According to LAK, TaW₇ (P4/mmm, no. 123) (biaxially strained by +2% in the (100) plane, cell otherwise fixed) has a density of states within about 0.2 eV of the Fermi level of 0.306 states/eV per atom. At the DFT (PBEsol) level, K₂AgAuS₂ (C2/m, no. 12) (remark: without LO-TO splitting) shows a top optical phonon of 336 cm-1. At the PBEsol+DMFT level, Fe₆CoRh (P4̄m2, no. 115) shows a largest lasting moment of a d shell in the paramagnet of 1.991 μB and a largest instantaneous moment of a d shell of 2.475 μB. According to DFT (PBEsol), VMnGa (I4mm, no. 107) has an energy of formation of -0.26 eV/atom.